First-principles data

| compound | symmetry | theory | remark | alloy formation enthalpy from the Pmmn parent compounds V2O5 and Nb2O5 [meV/atom] |
|---|---|---|---|---|
| NbV3O10 | Pm | r2SCAN+rVV10 | doubtful: the cell and its end members may not have kept one structure | 15.58 |
| Nb3VO10 | Pm | rVV10 | doubtful: the cell and its end members may not have kept one structure | 13.23 |